Calculated properties

[HSE06 hybrid DFT] AlCo2Si, (110)-oriented slab, about 8 Å thick (on the ordered crystal's own axes), with In for the outermost Al: net magnetic moment = 0.38 μB/atom
[DFT-LDA] MnNi2 [I41/amd], (001) surface, 21.5 Å film: net magnetic moment = 1.38 μB/atom